{"formula": "AlInO3", "sg": "R32, No. 155", "xc": "DFT-PBEsol", "calculated band gap Eg [eV]": 2.5}